Calculated properties

* C20H28Ag2N4O10S2 (P-1): r2SCAN+rVV10 n(Ag 4d) per atom summed over filled states 9.9, Ag 4d-band center vs. VBM (occupied states) -2.21 eV, n(C 2p) per atom summed over filled states 2.8, C 2p-band center vs. VBM (occupied states) -5.47 eV, n(O 2p) per atom summed over filled states 4.7, O 2p-band center vs. VBM (occupied states) -4.33 eV